Computed values

compound, symmetry, theory, magnetic moment [μ_B/atom]
Ti3VS6, R-3, DFT-r2SCAN, 0.00